First-principles data

Within r2SCAN+rVV10, ScTe5 in Cmcm is found to have an energy barrier for interlayer sliding of 3.17 meV/Å² and an interlayer sliding barrier (at the harder gap if there are two) of 3.17 meV/Å².